First-principles data

Within HSE06, Ca on Zr's site next to a vacancy of O in monoclinic ZrO2 (space group P21/c) (in its lowest form at each charge) (remark: not checked against measurements) is found to have a ΔEf (q = -2, EF = E_VBM) at a hydrostatic volume change ΔV/V0 = -1.5% of 132 meV, a ΔEf (q = -2, EF = E_VBM) at a hydrostatic volume change ΔV/V0 = +1.5% of -102 meV, a change in defect formation energy at -2% biaxial strain in the (001) plane for charge state -2, with the Fermi level at the VBM of 341 meV, a change in defect formation energy at +2% biaxial strain in the (001) plane for charge state -2, with the Fermi level at the VBM of -290 meV, a formation energy change ΔE_form at the VBM for defect charge -2 (uniaxial stress ∥ [100], -1% strain) of 98 meV and a formation energy change ΔE_form at the VBM for defect charge -2 (uniaxial stress ∥ [100], +1% strain) of -99 meV. Within HSE06, Ba on Hf's site next to Ti on Hf's site in monoclinic HfO2 (space group P21/c) (in its lowest form at each charge) (remark: not checked against measurements) is found to have a ΔEf (q = -2, EF = E_VBM) at a hydrostatic volume change ΔV/V0 = -1.5% of 348 meV, a ΔEf (q = -2, EF = E_VBM) at a hydrostatic volume change ΔV/V0 = +1.5% of -326 meV, a change in defect formation energy at -2% biaxial strain in the (001) plane for charge state -2, with the Fermi level at the VBM of 590 meV, a change in defect formation energy at +2% biaxial strain in the (001) plane for charge state -2, with the Fermi level at the VBM of -551 meV, a formation energy change ΔE_form at the VBM for defect charge -2 (uniaxial stress ∥ [100], -1% strain) of 167 meV and a formation energy change ΔE_form at the VBM for defect charge -2 (uniaxial stress ∥ [100], +1% strain) of -176 meV. The complex formed by a gallium substitutional on aluminum and a hafnium substitutional on aluminum in θ-Al₂O₃ (lowest-energy structure taken separately for each charge) was studied in HSE06 (remark: not checked against measurements), where its ΔEf (q = +1, EF = E_VBM) at a hydrostatic volume change ΔV/V0 = -1.5% equals 257 meV, its ΔEf (q = +1, EF = E_VBM) at a hydrostatic volume change ΔV/V0 = +1.5% equals -252 meV, its change in defect formation energy at -2% biaxial strain in the (001) plane for charge state +1, with the Fermi level at the VBM equals 520 meV, its change in defect formation energy at +2% biaxial strain in the (001) plane for charge state +1, with the Fermi level at the VBM equals -529 meV, its formation energy change ΔE_form at the VBM for defect charge +1 (uniaxial stress ∥ [100], -1% strain) equals 60 meV and its formation energy change ΔE_form at the VBM for defect charge +1 (uniaxial stress ∥ [100], +1% strain) equals -62 meV. A zinc substitutional on zirconium in rock-salt NZr (space group Fm3̄m) was studied in PBEsol (remark: not checked against measurements), where its change in defect formation energy at -1.5% volumetric strain under hydrostatic deformation equals -62 meV, its change in defect formation energy at +1.5% volumetric strain under hydrostatic deformation equals 55 meV, its formation energy relative to the unstrained crystal at -2% biaxial strain in the (001) plane equals -188 meV, its formation energy relative to the unstrained crystal at +2% biaxial strain in the (001) plane equals 63 meV, its change in defect formation energy at -1% strain under uniaxial stress along [100] equals -36 meV and its change in defect formation energy at +1% strain under uniaxial stress along [100] equals 18 meV. Within HSE06, Au on Si's site next to interstitial Fe in diamond cubic Si (space group Fd-3m) (in its lowest form at each charge) (remark: the spin is unsure) is found to have a ΔEf (q = -1, EF = E_VBM) at a hydrostatic volume change ΔV/V0 = -1.5% of 86 meV, a ΔEf (q = -1, EF = E_VBM) at a hydrostatic volume change ΔV/V0 = +1.5% of -86 meV, a strain-induced change in formation energy of the defect in charge state -1 with the Fermi level at the valence band maximum, most favourable orientation, (001) biaxial strain of -2% of -7 meV, a strain-induced change in formation energy of the defect in charge state -1 with the Fermi level at the valence band maximum, most favourable orientation, (001) biaxial strain of +2% of -398 meV, a formation energy at -1% strain under [110] uniaxial stress relative to the unstrained crystal, charge state -1, energetically most favourable orientation, Fermi level at the valence band maximum of -78 meV and a formation energy at +1% strain under [110] uniaxial stress relative to the unstrained crystal, charge state -1, energetically most favourable orientation, Fermi level at the valence band maximum of -90 meV. The complex formed by a fluorine substitutional on oxygen and a lanthanum substitutional on hafnium in zircon-type HfO₄Si (lowest-energy structure taken separately for each charge) was studied in HSE06 (remark: the supercell may bias an open shell's anisotropy; not checked against measurements), where its ΔEf (q = +1, EF = E_VBM) at a hydrostatic volume change ΔV/V0 = -1.5% equals 400 meV, its ΔEf (q = +1, EF = E_VBM) at a hydrostatic volume change ΔV/V0 = +1.5% equals -393 meV, its change in defect formation energy at -2% biaxial strain in the (001) plane for charge state +1, with the Fermi level at the VBM equals 601 meV, its change in defect formation energy at +2% biaxial strain in the (001) plane for charge state +1, with the Fermi level at the VBM equals -528 meV, its formation energy at -1% strain under [100] uniaxial stress relative to the unstrained crystal, charge state +1, energetically most favourable orientation, Fermi level at the valence band maximum equals 111 meV and its formation energy at +1% strain under [100] uniaxial stress relative to the unstrained crystal, charge state +1, energetically most favourable orientation, Fermi level at the valence band maximum equals -161 meV. An antimony substitutional on indium in InP (lowest-energy structure taken separately for each charge) was studied in HSE06, where its formation energy change ΔE_form of the defect in charge state 0 for a -1.5% hydrostatic change in cell volume equals 80 meV, its formation energy change ΔE_form of the defect in charge state 0 for a +1.5% hydrostatic change in cell volume equals -78 meV, its strain-induced shift in formation energy under -2% in-plane biaxial strain on (001), charge state q = 0 equals 80 meV, its strain-induced shift in formation energy under +2% in-plane biaxial strain on (001), charge state q = 0 equals -112 meV, its strain-induced shift in formation energy for charge state q = 0, uniaxial stress along [110], ε = -1% equals 13 meV and its strain-induced shift in formation energy for charge state q = 0, uniaxial stress along [110], ε = +1% equals -40 meV. Within HSE06, vanadium (V, which isn't a vacancy) on Y's site in cubic Y2O3 (space group Ia-3) (in its lowest form at each charge) (remark: the supercell may bias an open shell's anisotropy; not checked against measurements) is found to have a ΔEf (q = +1, EF = E_VBM) at a hydrostatic volume change ΔV/V0 = -1.5% of -207 meV, a ΔEf (q = +1, EF = E_VBM) at a hydrostatic volume change ΔV/V0 = +1.5% of 189 meV, a strain-induced change in formation energy of the defect in charge state +1 with the Fermi level at the valence band maximum, most favourable orientation, (001) biaxial strain of -2% of -290 meV, a strain-induced change in formation energy of the defect in charge state +1 with the Fermi level at the valence band maximum, most favourable orientation, (001) biaxial strain of +2% of 246 meV, a formation energy at -1% strain under [110] uniaxial stress relative to the unstrained crystal, charge state +1, energetically most favourable orientation, Fermi level at the valence band maximum of -58 meV and a formation energy at +1% strain under [110] uniaxial stress relative to the unstrained crystal, charge state +1, energetically most favourable orientation, Fermi level at the valence band maximum of 50 meV. An antimony substitutional on gallium in CuAu-I ordered As₂GaIn (space group P4̄m2) (ordered alloy, lowest-energy configuration for each charge state) was studied in HSE06 (remark: not checked against measurements), where its ΔEf (q = +2, EF = E_VBM) at a hydrostatic volume change ΔV/V0 = -1.5% equals 110 meV, its ΔEf (q = +2, EF = E_VBM) at a hydrostatic volume change ΔV/V0 = +1.5% equals -107 meV, its change in defect formation energy at -2% biaxial strain in the (001) plane for charge state +2, with the Fermi level at the VBM equals 292 meV, its change in defect formation energy at +2% biaxial strain in the (001) plane for charge state +2, with the Fermi level at the VBM equals -203 meV, its formation enthalpy change of the defect in charge state +2 with uniaxial loading along the tetragonal-cell [100] direction to -1% strain, Fermi energy at the valence-band edge equals 147 meV and its formation enthalpy change of the defect in charge state +2 with uniaxial loading along the tetragonal-cell [100] direction to +1% strain, Fermi energy at the valence-band edge equals 2 meV. The complex formed by a fluorine substitutional on oxygen and a vacant oxygen site in hexagonal La₂O₃ (space group P3̄m1) (lowest-energy structure taken separately for each charge) was studied in HSE06 (remark: the spin is unsure; the supercell may bias an open shell's anisotropy; not checked against measurements), where its ΔEf (q = -2, EF = E_VBM) at a hydrostatic volume change ΔV/V0 = -1.5% equals 100 meV, its ΔEf (q = -2, EF = E_VBM) at a hydrostatic volume change ΔV/V0 = +1.5% equals -118 meV, its change in defect formation energy at -2% biaxial strain in the (001) plane for charge state -2, with the Fermi level at the VBM equals 231 meV, its change in defect formation energy at +2% biaxial strain in the (001) plane for charge state -2, with the Fermi level at the VBM equals -503 meV, its formation energy at -1% strain under [100] uniaxial stress relative to the unstrained crystal, charge state -2, energetically most favourable orientation, Fermi level at the valence band maximum equals -49 meV and its formation energy at +1% strain under [100] uniaxial stress relative to the unstrained crystal, charge state -2, energetically most favourable orientation, Fermi level at the valence band maximum equals -66 meV. The complex formed by a carbon substitutional on arsenic and a vacant boron site in zinc-blende AsB (lowest-energy structure taken separately for each charge) was studied in HSE06 (remark: not checked against measurements), where its ΔEf (q = -2, EF = E_VBM) at a hydrostatic volume change ΔV/V0 = -1.5% equals -181 meV, its ΔEf (q = -2, EF = E_VBM) at a hydrostatic volume change ΔV/V0 = +1.5% equals 164 meV, its strain-induced change in formation energy of the defect in charge state -2 with the Fermi level at the valence band maximum, most favourable orientation, (001) biaxial strain of -2% equals -759 meV, its strain-induced change in formation energy of the defect in charge state -2 with the Fermi level at the valence band maximum, most favourable orientation, (001) biaxial strain of +2% equals -181 meV, its formation energy at -1% strain under [110] uniaxial stress relative to the unstrained crystal, charge state -2, energetically most favourable orientation, Fermi level at the valence band maximum equals -341 meV and its formation energy at +1% strain under [110] uniaxial stress relative to the unstrained crystal, charge state -2, energetically most favourable orientation, Fermi level at the valence band maximum equals -74 meV. Molybdenum in an interstitial position in AsGa (lowest-energy structure taken separately for each charge) was studied in HSE06, where its formation energy change ΔE_form of the defect in charge state 0 for a -1.5% hydrostatic change in cell volume equals 44 meV, its formation energy change ΔE_form of the defect in charge state 0 for a +1.5% hydrostatic change in cell volume equals -40 meV, its strain-induced change in formation energy of the defect in charge state 0, most favourable orientation, (001) biaxial strain of -2% equals 74 meV, its strain-induced change in formation energy of the defect in charge state 0, most favourable orientation, (001) biaxial strain of +2% equals -54 meV, its change in defect formation energy at -1% strain under uniaxial stress along [110] for charge state 0, most favorable orientation equals 14 meV and its change in defect formation energy at +1% strain under uniaxial stress along [110] for charge state 0, most favorable orientation equals -17 meV.